DFT results

r2SCAN+D3(BJ) gives WPd2 (Immm) (+2% biaxial strain in the (001) plane) a mean atomic volume of 15.0 Å³ per atom.